When a Ga atom (neighbours O at 1.83, 1.85, 1.85 and 1.92 Å; nearest metal Zn at 3.05 Å; 3.78 Å from the defect) at an O vacancy (charge +2; the missing O was bonded to 2 In, 1 Ga and 1 Zn; nearest metals Ga at 2.1 Å, In at 2.4 Å, Zn at 2.6 Å, In at 2.8 Å and Zn at 3.2 Å) in amorphous-phase InGaZnO4 is calculated with LAK ΔSCF on r2SCAN geometries (remark: not checked against measurements; a learned potential made the glass; includes a lasting rearrangement of the glass; without the cell's charged background, about 0.2 eV higher per unit of positive charge), the core-level Ga 2p binding-energy shift (relative to its element's mean in the defect-free film) is 0.28 eV.

We ran HSE06 ΔSCF on r2SCAN geometries on a Ga self-interstitial (Ga(i)) in monoclinic Ga2O3 (charge +1, atom: Ga with 4 O at 1.79 to 1.93 Å, 2.7 Å from the defect) (remark: such values missed their lab check, which had only other elements) and found that its core-level Ga 2p binding-energy shift (relative to the same site in the perfect crystal) is 0.53 eV and its core-level Ga 2p binding-energy shift (relative to the mean over Ga's sites in the perfect crystal) is 0.58 eV.

When a Ga atom (neighbours O at 1.82, 1.83, 1.84 and 1.93 Å; nearest metal Ga at 3.09 Å) in amorphous In-Ga-Zn oxide (In:Ga:Zn = 1:3:2) (defect-free, quenched sample 5) is calculated with HSE06 ΔSCF on r2SCAN geometries (remark: not checked against measurements; a learned potential made the glass), the core-level Ga 2p binding-energy shift (relative to its element's mean in the defect-free film) is -0.12 eV.

When a Ga atom (with a share of the trapped electrons; neighbours O at 1.83, 1.87 and 1.90 Å; nearest metal Ga at 2.59 Å; 1.48 Å from the defect) at an O vacancy (charge 0; the missing O was bonded to 1 In and 2 Ga; nearest metals Ga at 1.5 Å, Ga at 1.5 Å, In at 2.3 Å, Ga at 2.7 Å and Ga at 3.5 Å) in amorphous oxide with a metal composition of In:Ga:Zn = 2:3:1 is calculated with LAK ΔSCF on r2SCAN geometries (remark: not checked against measurements; a learned potential made the glass), the core-level Ga 2p binding-energy shift (relative to its element's mean in the defect-free film) is -0.40 eV.

When the Mg–vacancy complex (Mg(Ga)–V(N)) in GaN (charge +2, atom: Ga with 3 N at 1.87 Å, 2.3 Å from the defect) is calculated with r2SCAN ΔSCF (remark: such values missed their lab check, which had only other elements), the core-level Ga 2p binding-energy shift (relative to the perfect crystal) is 1.65 eV, the initial-state part of the Ga 2p shift (relative to the perfect crystal) is 1.79 eV and the final-state (screening) part of the Ga 2p shift (relative to the perfect crystal) is -0.14 eV.

When a Ga atom (neighbours O at 1.82, 1.82 and 1.97 Å; H at 1.54 Å; nearest metal Ga at 2.91 Å; 1.54 Å from the defect) at an O vacancy holding two H (charge 0; as two H on metals; the missing O was bonded to 1 In and 2 Ga; nearest metals Ga at 1.9 Å, Ga at 2.0 Å, In at 2.2 Å, In at 3.5 Å and Ga at 3.7 Å) in amorphous In-Ga oxide (In:Ga = 1:1) is calculated with HSE06 ΔSCF on r2SCAN geometries (remark: not checked against measurements; a learned potential made the glass), the core-level Ga 2p binding-energy shift (relative to its element's mean in the defect-free film) is 0.03 eV.

We ran r2SCAN ΔSCF on HSE06 geometries on a Ga atom (bonded to 3 O at 1.79 to 1.85 Å and 1 F at 1.90 Å; bonded to the added F; 2.7 Å into the amorphous InGaZnO4 from the interface) at an O vacancy with added F (charge +1; 1.3 Å into the amorphous InGaZnO4 from the interface) in a stack of amorphous SiO2 on amorphous InGaZnO4 (remark: atoms' shifts narrowly missed their lab check; one small model of the interface; includes a wider rearrangement of the stack) and found that its core-level Ga 2p binding-energy shift (relative to the same atom without the defect) is 0.73 eV.

We ran LAK ΔSCF on r2SCAN geometries on a Ga atom (neighbours O at 1.83, 1.85, 1.85 and 1.90 Å; nearest metal Ga at 3.02 Å) in amorphous oxide with a metal composition of In:Ga:Zn = 1:1:2 (defect-free, melt-quenched sample 5) (remark: not checked against measurements; a learned potential made the glass) and found that its core-level Ga 2p binding-energy shift (relative to its element's mean in the defect-free film) is 0.22 eV.

When a Ga atom (neighbours O at 1.84, 1.88 and 1.89 Å; H at 1.59 Å; nearest metal Ga at 2.88 Å; 1.59 Å from the defect) at an O vacancy holding one H (charge -1; as H on metal; the missing O was bonded to 2 In and 1 Ga; nearest metals Ga at 1.9 Å, In at 2.2 Å, In at 2.5 Å, In at 3.5 Å and In at 3.7 Å) in amorphous In-Ga-Zn oxide (In:Ga:Zn = 3:1:1) is calculated with r2SCAN ΔSCF (remark: not checked against measurements; a learned potential made the glass; it may ionize in a larger cell; metals trap two of the electrons, and in HSE06 such forms are almost never as stable as charge +1; without the cell's charged background, about 0.2 eV higher per unit of positive charge), the core-level Ga 2p binding-energy shift (relative to its element's mean in the defect-free film) is 0.10 eV.

We ran HSE06 ΔSCF on r2SCAN geometries on a Ga atom (with a share of the trapped electrons; neighbours O at 1.80, 1.81 and 1.83 Å; nearest metal Zn at 3.08 Å; 2.48 Å from the defect) at an O vacancy (charge 0; the missing O was bonded to 1 Ga and 3 Zn; nearest metals Zn at 1.4 Å, Zn at 1.6 Å, Zn at 2.0 Å, Ga at 2.5 Å and Zn at 2.9 Å) in amorphous In-Ga-Zn oxide (In:Ga:Zn = 1:3:6) (remark: not checked against measurements; a learned potential made the glass) and found that its core-level Ga 2p binding-energy shift (relative to its element's mean in the defect-free film) is 0.78 eV.